Q: What does rev-vdW-DF2 give for Pd (remark: doubtful)?
A: The density of states within about 0.4 eV of the Fermi level is 1.642 states/eV per atom.

Q: What does LDA give for Te substituting for S in NbPbS2 (P63/mmc) (1 in 16)?
A: The density of states within about 0.4 eV of the Fermi level is 0.311 states/eV per atom.

Task: estimate the rev-vdW-DF2 result for Hf$_{Ca}$ in Ca$_2$Cu$_6$P$_5$ (Fmmm) (1-in-4 replacement).
Answer: density of states within about 0.4 eV of the Fermi level 0.210 states/eV per atom

Task: estimate the r2SCAN result for Sb substituting for Ge (site 4 of 6) in SnSiGe2 (Pm) (16.7% Sb).
Answer: density of states within about 0.4 eV of the Fermi level 0.249 states/eV per atom

Task: estimate the LDA result for In$_2$B$_4$N$_3$P$_3$ (Cm).
Answer: density of states within about 0.4 eV of the Fermi level 0.175 states/eV per atom

Task: estimate the PBE result for Ga substituting for Sb in Hf3Sb (P63/mmc) (1 in 6).
Answer: density of states within about 0.4 eV of the Fermi level 0.942 states/eV per atom

Task: estimate the PBEsol result for TaNb$_2$N$_3$ (Amm2).
Answer: density of states within about 0.4 eV of the Fermi level 0.146 states/eV per atom

Q: What does LDA give for In$_{Si}$ (site 3 of 3) in Si$_5$C$_3$Ge$_2$ (I$\bar{4}$m2) (x_In = 20%)?
A: The density of states within about 0.4 eV of the Fermi level is 0.135 states/eV per atom.

Task: estimate the PBEsol result for Ta$_{Hf}$ in HfCoSi (F$\bar{4}$3m) (1-in-8 replacement) (remark: doubtful).
Answer: density of states within about 0.4 eV of the Fermi level 1.013 states/eV per atom, spin polarisation near the Fermi level -17.28 % and net spin moment of the cell 4.522 μB

Q: What does revTPSS give for As substituting for S (next to 2 Nb and 1 W) in VW2NbS8 (Pmm2) (12.5% As) (remark: doubtful: the average over energy may be far from the value at the Fermi level itself, and can even change the other way)?
A: The density of states within about 0.4 eV of the Fermi level is 0.481 states/eV per atom.

Q: What does revTPSS give for LiFeP (P4/nmm)?
A: The density of states within about 0.4 eV of the Fermi level is 0.495 states/eV per atom.

Q: What does rSCAN give for O$_{N}$ (next to 3 Hf and 3 Zr) in HfZrTiN$_3$ (P3m1) (1-in-12 replacement)?
A: The density of states within about 0.4 eV of the Fermi level is 0.354 states/eV per atom.

Q: What does PBEsol give for WMoC (Pnc2)?
A: The density of states within about 0.4 eV of the Fermi level is 0.521 states/eV per atom.

Task: estimate the r2SCAN+rVV10 result for HfPt$_2$Se$_2$S$_3$Te (Cm) (remark: doubtful).
Answer: density of states within about 0.4 eV of the Fermi level 0.152 states/eV per atom

Q: What does r2SCAN give for Ru$_{Ni}$ in L12-ordered NiPt$_3$ (1-in-8 replacement)?
A: The density of states within about 0.4 eV of the Fermi level is 1.140 states/eV per atom, the spin polarisation near the Fermi level is -34.48 % and the largest spin moment on one atom is 1.650 μB.

Q: What does PBEsol give for Se$_{S}$ in FeIn$_2$S$_4$ (I4$_1$/amd) (1-in-16 replacement)?
A: The density of states within about 0.4 eV of the Fermi level is 0.382 states/eV per atom, the spin polarisation near the Fermi level is -89.20 %, the net spin moment of the cell is 16 μB and the largest spin moment on one atom is 3.064 μB.

Task: estimate the PBE+SOC result for Y$_{Zr}$ in a sheet of ZrSeTe (x_Y = 8.33%).
Answer: density of states within about 0.4 eV of the Fermi level 0.221 states/eV per atom

Q: What does PBE give for N$_{O}$ in HfZrCO (R3m) (1-in-7 replacement)?
A: The density of states within about 0.4 eV of the Fermi level is 0.278 states/eV per atom.

Q: What does PBEsol give for P$_{C}$ in Si$_2$CGe (P6$_3$mc) (1-in-8 replacement)?
A: The density of states within about 0.4 eV of the Fermi level is 0.198 states/eV per atom.

Task: estimate the PBE result for N$_{C}$ in TaC (I4/mmm) (doped at 1 in 16, biaxially strained by -2% in the (001) plane) (remark: doubtful: the k-mesh, or the interpolation on it, may be too coarse).
Answer: density of states within about 0.4 eV of the Fermi level 0.294 states/eV per atom

Q: What does PBEsol give for Zn substituting for Al (site 3 of 5) in NiCuAl5 (R3m) (1 in 20)?
A: The density of states within about 0.4 eV of the Fermi level is 0.385 states/eV per atom.

Task: estimate the PBEsol result for ordered W$_{0.5}$Mo$_{0.5}$ (Amm2).
Answer: density of states within about 0.4 eV of the Fermi level 0.559 states/eV per atom

Task: estimate the PBE result for Au$_{Ni}$ (site 2 of 4) in MnFe$_2$Ni$_9$ (P4/mmm) (x_Au = 11.1%).
Answer: density of states within about 0.4 eV of the Fermi level 0.725 states/eV per atom, spin polarisation near the Fermi level -47.52 %, net spin moment of the cell 14.35 μB and largest spin moment on one atom 3.507 μB

Q: What does PBE give for neutral Ru$_{Ni}$ in RuNiAl$_3$ (I4mm) (cell size N$_{atoms}$ = 25)?
A: The density of states within about 0.4 eV of the Fermi level is 0.320 states/eV per atom.

Task: estimate the r2SCAN result for neutral Li$_{i}$ in tetragonal rutile VO$_2$ (cell size N$_{atoms}$ = 24).
Answer: density of states within about 0.4 eV of the Fermi level 0.402 states/eV per atom, spin polarisation near the Fermi level 99.61 %, net spin moment of the cell 9 μB and largest spin moment on one atom 1.002 μB

Q: What does PBE give for N$_{Ga}$ (next to 2 Ge) in Ga$_{13}$Ge$_2$ (R$\bar{3}$m) (1-in-26 replacement)?
A: The density of states within about 0.4 eV of the Fermi level is 0.361 states/eV per atom.

Task: estimate the PBE result for O$_{N}$ in TiMoN$_2$ (P$\bar{3}$m1) (1-in-18 replacement).
Answer: density of states within about 0.4 eV of the Fermi level 0.314 states/eV per atom

Q: What does PBE give for Hf$_2$NbTaTiC$_5$ (Imm2)?
A: The density of states within about 0.4 eV of the Fermi level is 0.264 states/eV per atom.

Q: What does r2SCAN give for RuTe2 (Pa-3)?
A: The density of states within about 0.4 eV of the Fermi level is 0.407 states/eV per atom.

Task: estimate the PBE result for Co$_3$Ni$_3$Sb$_2$ (P4mm).
Answer: density of states within about 0.4 eV of the Fermi level 0.863 states/eV per atom and largest spin moment on one atom 0.528 μB

Task: estimate the PBE result for a neutral Nb vacancy in SrBaNb2O6 (Fm-3m) (30-atom cell).
Answer: density of states within about 0.4 eV of the Fermi level 0.072 states/eV per atom

Task: estimate the PBE result for VTaSe$_4$ (P$\bar{6}$m2).
Answer: density of states within about 0.4 eV of the Fermi level 0.548 states/eV per atom, spin polarisation near the Fermi level -14.09 % and largest spin moment on one atom 1.156 μB